DFT results

| Crystal | Space group | Case | Method | Remark | Result |
|---|---|---|---|---|---|
| orthorhombic TaWAs₂ | Pmm2 | - | r2SCAN | - | density of states within about 0.2 eV of the Fermi level 0.396 states/eV per atom; mean Fermi velocity 4.353 10⁵ m/s |
| cubic Na₃Hg | Fm3̄m | 4.5 GPa | PBEsol | - | density of states within about 0.2 eV of the Fermi level 0.387 states/eV per atom; mean Fermi velocity 8.320 10⁵ m/s |
| monoclinic PbSi₃C | C2/m | - | rev-vdW-DF2 | - | density of states within about 0.2 eV of the Fermi level 0.219 states/eV per atom |
| orthorhombic ordered Ta₀.₂₅Nb₀.₇₅As₀.₂₅P₀.₇₅ | Pmm2 | +1.5% [100] uniaxial strain | PBEsol | doubtful | density of states within about 0.2 eV of the Fermi level 0.117 states/eV per atom |
| hexagonal VSn₂ | P6₂22 | - | WC | - | density of states within about 0.2 eV of the Fermi level 0.636 states/eV per atom; spin polarisation near the Fermi level 26.29 %; largest spin moment on one atom 0.730 μB |
| hcp Hf | P63/mmc | at 1.5 GPa | PBEsol | - | density of states within about 0.2 eV of the Fermi level 0.789 states/eV per atom; mean Fermi velocity 3.533 10⁵ m/s; Drude plasma energy (mean over directions) 4.293 eV; Drude plasma energy (in the basal plane) 4.199 eV; Drude plasma energy (along c) 4.475 eV; resistivity times mean free path, ρλ (mean over directions) 13.47 10⁻¹⁶ Ω m² |
| monoclinic ordered Sn₀.₂₅Si₀.₇₅C | Pm | - | PBEsol | - | density of states within about 0.2 eV of the Fermi level 0.208 states/eV per atom |
| monoclinic ordered SnS₀.₅Te₀.₅ | Pm | fixed Ge₂STe cell | r2SCAN | - | density of states within about 0.2 eV of the Fermi level 0.118 states/eV per atom |